a Pca2_1 Hf₀.₅Zr₀.₅O₂(001) ferroelectric capacitor with RuAl(110) top and bottom electrodes in short circuit (8 cation planes thick, ordered alloy, CsCl-type RuAl strained to fit the film, abrupt single-domain model, polarization counted from cubic fluorite, with 1 O removed for each outermost cation at its top interface) was studied in r²SCAN+rVV10 (remark: not checked against measurements), where its ΦBn(P↑) − ΦBn(P↓), averaged over both interfaces equals -0.76 eV, its energy of the up-polarized state relative to the down-polarized state equals 0.46 J/m2 and its first-order offset voltage applied to the top electrode to make Pup and P_down equally stable equals -0.47 V.